Compound & Case & Theory & Remark & Reaction barrier with respect to the adsorbed initial state [eV] & Energy of the activated complex with the isolated reactants taken as zero [eV] & Reverse barrier from the adsorbed products [eV] & Overall barrier height including desorption, max(E$_j$ − E$_i$) over all states i and later states j [eV] \\
\hline
β-Si$_3$N$_4$(0001) surface with 6.0 NH$_2$/nm² and 6.0 NH/nm² & reaction N-SiHCl2* + NH2 → N-SiCl2* + NH3 (hydrogen abstraction by a radical; following N-H* + SiHCl3 → N-SiHCl2* + HCl; the grafted Si is bonded to one NH of the surface), in-plane supercell area of 1.50 nm² & HSE06-D3(BJ)//r²SCAN+rVV10 with a CCSD(T) cluster correction & not checked against measurements & 0.27 & 0.06 & 1.04 & 0.27 \\